First-principles data

B3LYP-D4/C-PCM predicts that the third transition state in the aqueous cleavage of the Si-Si bond of Si(OH)3-Si(SiH3)2GeH3 (a cluster model of SiGe) by HF (3 further explicit waters, etchant at 1 mol/L, associative path; at this point: H transfer) has a r(Si–Si_leaving) of 4.528 Å and an absolute value of the imaginary frequency of 895 cm-1.

ωB97X-D3(BJ) predicts that the transition state of the gas-phase oxidative addition Rh(C2H4)2(acac) + Si2H6 → Rh(C2H4)2(SiH3)2(acac) (singlet path; acac: acetylacetonate) has a breaking Si-Si bond distance of 2.41 Å, a MBO of the breaking Si–Si bond of 0.82, a transition-state Rh-Si separation for the shorter forming bond of 2.70 Å, a MBO of the shorter forming Rh···Si bond at the TS of 0.32, a Rh···Si distance, longer forming bond of 2.87 Å and a rhodium–silicon Mayer bond order, longer forming bond of 0.21.

B3LYP-D4/C-PCM predicts that the first transition state in the aqueous oxidation of the Si-Si bond of SiH2F-SiH3 (a cluster model of silicon) by peracetic acid with HF (3 further explicit waters, etchant at 1 mol/L, its parts already together, multistep oxidation; at this point: Si-O forms and H transfer) has a r(Si–Si_leaving) of 2.358 Å, an absolute value of the imaginary frequency of 442 cm-1, a forming Si–O bond distance of 2.143 Å and an entering group–reaction centre–leaving group angle of 81 degrees.

B3LYP-D4/C-PCM predicts that the fourth transition state in the aqueous cleavage of the Si-Si bond of Si(SiH3)F2-SiH3 (a cluster model of silicon) by HF2⁻ (6 further explicit waters, etchant at 1 mol/L, associative path; at this point: 2 H transfers) has a r(Si–Si_leaving) of 4.371 Å and an absolute value of the imaginary frequency of 670 cm-1.

B3LYP-D4/C-PCM gives TS1 for HF-induced cleavage of the Si-Si bond of the Si cluster model SiH2(SiH3)-SiH3 in water (1 further explicit water, etchant at 1 mol/L, associative path; at this point: Si-F forms and H transfer) a r(Si–Si_leaving) of 2.355 Å, an absolute value of the imaginary frequency of 193 cm-1, a forming Si–F bond distance of 1.886 Å and an entering group–reaction centre–leaving group angle of 87 degrees.

B3LYP-D4/C-PCM gives the first transition state in the aqueous cleavage of the Si-Si bond of SiH(OH)2-SiH3 (a cluster model of silicon) by HF with H3O⁺ (3 further explicit waters, etchant at 1 mol/L, its parts already together, associative path; at this point: Si-F forms and 2 H transfers) a r(Si–Si_leaving) of 2.352 Å, an absolute value of the imaginary frequency of 413 cm-1, a forming Si–F bond distance of 1.980 Å and an entering group–reaction centre–leaving group angle of 83 degrees.

B3LYP-D4/C-PCM predicts that the first transition state in the aqueous cleavage of the Si-Si bond of SiH-Si at a corner of a ten-atom cage cut from silicon and capped with H, as on a (111) face (a cluster model of silicon) by NH2O⁻ (3 further explicit waters, etchant at 1 mol/L, associative path; at this point: Si-O forms) has a r(Si–Si_leaving) of 2.342 Å, an absolute value of the imaginary frequency of 77 cm-1, a forming Si–O bond distance of 2.523 Å and an entering group–reaction centre–leaving group angle of 81 degrees.